Calculated properties

formula & space group & system & method & calculated largest energy gap near the Fermi level [eV] & calculated energy gap between occupied and unoccupied states [eV] \\
\hline
MgZn$_{5}$O$_{6}$ & P$\bar{4}$m2 & neutral H in an interstitial position, supercell of 48 atoms & LDA & 1.118 & 0.000 \\